First-principles data

We ran MACE-MPA-0 (machine-learned potential) on LiZn2AlO4 [I-42m] and found that its lowest optical-branch frequency at the BZ center (negative for an imaginary mode) is 153.3 cm⁻¹.
When Si [C2/m, No. 12] is calculated with DFT-LDA, the lowest optical-branch frequency at the BZ center (negative for an imaginary mode) is 76.67 cm⁻¹.